First-principles data

According to GGA-PBEsol, LaPtGa2Al4 in P4/mmm has a calculated E_gap of 0.00 eV.

At the GAM level, Sc₄V₃FeO₁₂ in P-1, #2 shows a calculated E_gap of 0.00 eV.

According to HSE, Pb₅S₂SeTe₂ in C2/m, #12 has a calculated E_gap of 0.92 eV.

At the GGA-PBEsol level, Ca₃Y₃AsP₂S₃ in Cm, #8 shows a calculated E_gap of 0.29 eV.

According to GGA-PBEsol, Mg₂NiAg in P4/mmm, #123 has a calculated E_gap of 0.00 eV.

According to PBEsol+D3(BJ), K3AgAu2As2 in C2/m has a calculated E_gap of 0.91 eV.

According to PBEsol+DMFT, BaRuO₄ in I4₁/a, #88 (remark: not the ground state) has a calculated E_gap of 0.36 eV.

At the r²SCAN+D3(BJ)-ATM level, CaPt2GaSi in P4/nmm shows a calculated E_gap of 0.00 eV.